First-principles data

- cuspidine-type Gd₄Ga₂O₉: r²SCAN (remark: the magnetic order is undecided) net magnetic moment 0.00 μB/atom